HSE06 predicts that the (10-11) face of geikielite (MgO$_{3}$Ti) (4.2 Å thick) has a VBM depth below vacuum of 6.33 eV.
r2SCAN predicts that the (100) surface of Zn3S2Te (Imm2) (9.9 Å film) has a VBM depth below vacuum of 5.95 eV.
TASK gives the (010) face of monoclinic AgCaLaTe$_{3}$ (P2$_{1}$/m, #11) (4.3 Å thick) a VBM depth below vacuum of 5.61 eV.
WC gives the (100) face of orthorhombic Br$_{2}$CuLi$_{4}$N (Immm, #71) (7.3 Å thick) a VBM depth below vacuum of 3.36 eV.
HSE06 predicts that the (010) surface of CsKC2 (Pnma) (5.9 Å film) has a VBM depth below vacuum of 3.66 eV.
HSE06+D3 predicts that a sheet of InClBr2 (P1) (1 layer) has a VBM depth below vacuum of 8.34 eV.
r2SCAN predicts that the (100) surface of Zn3Se2Te (I-4m2) (4.1 Å film) has a VBM depth below vacuum of 5.64 eV.
HISS gives a sheet of Hf$_{3}$S$_{4}$Se$_{4}$Ti a VBM depth below vacuum of 6.64 eV.